{"formula": "Ru-terminated RuSi(100) surface, CsCl structure type, atomically flat and clean", "case": "minimal surface repeat unit", "xc": "r2SCAN + Boltzmann transport", "remark": "this method missed its lab check on pure metals", "diffuse scattering fraction 1 - p (0 for specular scattering)": 0.163, "Δρ·d per surface, thick-film limit [μΩ cm nm]": 5.40, "1 - p, unrelaxed (0 for a specular surface)": 0.069, "(ρ_film − ρ0)·t/2 for a thick film with two identical, totally diffuse surfaces [μΩ cm nm]": 33.11}
{"formula": "Ti adatom on fcc Rh(100), one per surface cell", "case": "slab cell with in-plane area A = 116 Å^2", "xc": "r2SCAN + Boltzmann transport", "remark": "this method missed its lab check", "diffuse scattering fraction 1 - p (0 for specular scattering)": 0.527, "Δρ·d per surface, thick-film limit [μΩ cm nm]": 3.51, "per-defect diffuse scattering cross section [Å²]": 13.6, "rise in ρd above the clean-surface value, normalised to one defect per nm² [μΩ cm nm]": 0.91}
{"formula": "fcc Ir(100) with one adsorbed Ir atom per cell", "case": "slab cell with in-plane area A = 118 Å^2", "xc": "PBEsol + Boltzmann transport", "remark": "the same calculation in r2SCAN missed its lab check", "diffuse scattering fraction 1 - p (0 for specular scattering)": 0.495, "Δρ·d per surface, thick-film limit [μΩ cm nm]": 3.63, "per-defect diffuse scattering cross section [Å²]": 27.4, "rise in ρd above the clean-surface value, normalised to one defect per nm² [μΩ cm nm]": 2.01}
{"formula": "CsCl-type RuAl(110) with 4.0 O atoms per nm², deposited at random and annealed", "case": "mean of 2 samples, 101 Å² surface cell", "xc": "r2SCAN + Boltzmann transport", "remark": "this method missed its lab check on pure metals", "diffuse scattering fraction 1 - p (0 for specular scattering)": 0.746, "current-direction-averaged slope of film resistivity versus inverse thickness per surface, thick-film limit [μΩ cm nm]": 8.14, "(ρ − ρ_bulk)·d per surface of a thick film, current parallel to [001] [μΩ cm nm]": 4.06, "(ρ − ρ_bulk)·d per surface of a thick film, current parallel to [1-10] [μΩ cm nm]": 12.22}
{"formula": "Pnma Rh2Si(010) roughened by a half-monolayer strip of its own atoms between two straight steps", "case": "steps about 14.7 Å apart, 161 Å² surface cell", "xc": "r2SCAN + Boltzmann transport", "remark": "this method missed its lab check on pure metals", "diffuse scattering fraction 1 - p (0 for specular scattering)": 0.702, "current-direction-averaged slope of film resistivity versus inverse thickness per surface, thick-film limit [μΩ cm nm]": 16.50, "Δρ·d per surface (thick-film limit, current along [100], parallel to the steps) [μΩ cm nm]": 21.68, "(ρ − ρ_bulk)·t per surface of a thick film (current along [001], ⊥ steps) [μΩ cm nm]": 11.34}
{"formula": "D022 Al3Ti(112) with 16.4 O atoms per nm², deposited at random and annealed", "case": "mean of 2 samples, 110 Å² surface cell", "xc": "LAK + Boltzmann transport", "remark": "the same calculation in r2SCAN missed its lab check on pure metals", "diffuse scattering fraction 1 - p (0 for specular scattering)": 0.839, "current-direction-averaged slope of film resistivity versus inverse thickness per surface, thick-film limit [μΩ cm nm]": 21.20, "(ρ − ρ_bulk)·d per surface of a thick film, current parallel to [11-1] [μΩ cm nm]": 25.09, "(ρ − ρ_bulk)·d per surface of a thick film, current parallel to [1-10] [μΩ cm nm]": 17.30}
{"formula": "Ru(11-20) surface of hcp Ru with one chemisorbed H atom per cell", "case": "slab cell with in-plane area A = 80 Å^2", "xc": "r2SCAN + Boltzmann transport", "remark": "this method missed its lab check", "diffuse scattering fraction 1 - p (0 for specular scattering)": 0.683, "current-direction-averaged slope of film resistivity versus inverse thickness per surface, thick-film limit [μΩ cm nm]": 5.26, "(ρ − ρ_bulk)·d per surface of a thick film, current parallel to [0001] [μΩ cm nm]": 2.77, "(ρ − ρ_bulk)·d per surface of a thick film, current parallel to [1-100] [μΩ cm nm]": 7.75, "per-defect diffuse scattering cross section [Å²]": 4.4, "rise in ρd above the clean-surface value, normalised to one defect per nm² [μΩ cm nm]": 0.34}
{"formula": "flat, uncovered fcc-Cu(110) surface without adsorbates", "case": "minimal surface repeat unit", "xc": "PBEsol + Boltzmann transport", "remark": "the same calculation in r2SCAN missed its lab check", "diffuse scattering fraction 1 - p (0 for specular scattering)": 0.111, "current-direction-averaged slope of film resistivity versus inverse thickness per surface, thick-film limit [μΩ cm nm]": 1.46, "(ρ − ρ_bulk)·d per surface of a thick film, current parallel to [1-10] [μΩ cm nm]": 0.40, "(ρ − ρ_bulk)·d per surface of a thick film, current parallel to [001] [μΩ cm nm]": 2.52, "1 - p, unrelaxed (0 for a specular surface)": 0.116, "(ρ_film − ρ0)·t/2 for a thick film with two identical, totally diffuse surfaces [μΩ cm nm]": 13.11}
{"formula": "MnP-type NiSi(010) with one surface Ni vacancy per cell", "case": "114 Å² surface cell", "xc": "r2SCAN + Boltzmann transport", "remark": "this method missed its lab check on pure metals", "diffuse scattering fraction 1 - p (0 for specular scattering)": 0.589, "current-direction-averaged slope of film resistivity versus inverse thickness per surface, thick-film limit [μΩ cm nm]": 12.78, "(ρ − ρ_bulk)·d per surface of a thick film, current parallel to [100] [μΩ cm nm]": 9.09, "(ρ − ρ_bulk)·d per surface of a thick film, current parallel to [001] [μΩ cm nm]": 16.45, "per-defect diffuse scattering cross section [Å²]": 22.3, "rise in ρd above the clean-surface value, normalised to one defect per nm² [μΩ cm nm]": 4.85}
{"formula": "bcc W(100) with 3.7 O atoms per nm², deposited at random and annealed", "case": "mean of 2 samples, 161 Å² surface cell", "xc": "LAK + Boltzmann transport", "remark": "the same calculation in r2SCAN missed its lab check; the bare face reconstructs in this cell", "diffuse scattering fraction 1 - p (0 for specular scattering)": 0.800, "Δρ·d per surface, thick-film limit [μΩ cm nm]": 18.34}
{"formula": "face-centred cubic aluminum (111) with 8.1 × 10¹⁸ hydrogen atoms per m², deposited randomly and annealed", "case": "2-sample average, 111 Å² lateral cell", "xc": "PBEsol + Boltzmann transport", "remark": "the same calculation in r2SCAN missed its lab check", "diffuse scattering fraction 1 - p (0 for specular scattering)": 0.791, "Δρ·d per surface, thick-film limit [μΩ cm nm]": 7.07}
{"formula": "Al-terminated θ-CuAl2(110) under a thin melt-quenched TiN layer", "case": "layer of 44 atoms per nm², mean of 2 samples, cut with its top layer 1.35 Å above the next (Al) layer, termination variant 1, 163 Å² surface cell", "xc": "LAK + Boltzmann transport", "remark": "the same calculation in r2SCAN missed its lab check on pure metals; a learned potential made the layer; so thin a layer can crystallize, which makes the result depend on the cell", "diffuse scattering fraction 1 - p (0 for specular scattering)": 0.917, "current-direction-averaged slope of film resistivity versus inverse thickness per surface, thick-film limit [μΩ cm nm]": 12.33, "(ρ − ρ_bulk)·d per surface of a thick film, current parallel to [001] [μΩ cm nm]": 11.38, "(ρ − ρ_bulk)·d per surface of a thick film, current parallel to [1-10] [μΩ cm nm]": 13.27}
{"formula": "bcc Mo(111) with one adsorbed H atom per cell", "case": "155 Å² surface cell", "xc": "LAK + Boltzmann transport", "remark": "the same calculation in r2SCAN missed its lab check", "diffuse scattering fraction 1 - p (0 for specular scattering)": 0.947, "Δρ·d per surface, thick-film limit [μΩ cm nm]": 11.26, "per-defect diffuse scattering cross section [Å²]": -0.2, "rise in ρd above the clean-surface value, normalised to one defect per nm² [μΩ cm nm]": -0.02}
{"formula": "D513 Cu2Al3(11-20) with a flat, clean surface", "case": "142 Å² surface cell", "xc": "r2SCAN + Boltzmann transport", "remark": "this method missed its lab check on pure metals", "diffuse scattering fraction 1 - p (0 for specular scattering)": 0.306, "current-direction-averaged slope of film resistivity versus inverse thickness per surface, thick-film limit [μΩ cm nm]": 8.70, "(ρ − ρ_bulk)·d per surface of a thick film, current parallel to [0001] [μΩ cm nm]": 11.88, "(ρ − ρ_bulk)·d per surface of a thick film, current parallel to [1-100] [μΩ cm nm]": 5.47, "1 - p, unrelaxed (0 for a specular surface)": 0.280, "(ρ_film − ρ0)·t/2 for a thick film with two identical, totally diffuse surfaces [μΩ cm nm]": 28.42}
{"formula": "Si-terminated fluorite CoSi2(111) under a graphene monolayer", "case": "cut with its top layer 0.77 Å above the next (Co) layer, 147 Å² surface cell", "xc": "PBEsol + Boltzmann transport", "remark": "the same calculation in r2SCAN missed its lab check on pure metals", "diffuse scattering fraction 1 - p (0 for specular scattering)": 0.336, "Δρ·d per surface, thick-film limit [μΩ cm nm]": 6.25}
{"formula": "Al-terminated θ-CuAl2(110) with one adsorbed Cl atom per cell", "case": "cut with its top layer 1.35 Å above the next (Al) layer, termination variant 1, 163 Å² surface cell", "xc": "LAK + Boltzmann transport", "remark": "the same calculation in r2SCAN missed its lab check on pure metals", "diffuse scattering fraction 1 - p (0 for specular scattering)": 0.488, "current-direction-averaged slope of film resistivity versus inverse thickness per surface, thick-film limit [μΩ cm nm]": 6.56, "(ρ − ρ_bulk)·d per surface of a thick film, current parallel to [001] [μΩ cm nm]": 5.51, "(ρ − ρ_bulk)·d per surface of a thick film, current parallel to [1-10] [μΩ cm nm]": 7.61, "per-defect diffuse scattering cross section [Å²]": 15.8, "rise in ρd above the clean-surface value, normalised to one defect per nm² [μΩ cm nm]": 2.13}